First-principles data

## CaZrSe<sub>3</sub> in P6<sub>3</sub>/mmc, no. 194
r2SCAN+rVV10 results
heat of formation: -1.51 eV atom⁻¹

## Sc<sub>8</sub>P<sub>3</sub>Se<sub>4</sub>S in R-3m, no. 166
DFT-r2SCAN results
heat of formation: -1.89 eV atom⁻¹

## RbPu(CO<sub>3</sub>)<sub>2</sub> in C2/c, no. 15
r2SCAN+U results
heat of formation: -2.30 eV atom⁻¹

## YMnCl<sub>6</sub> in C2, no. 5
r2SCAN+U+rVV10 results
heat of formation: -1.90 eV atom⁻¹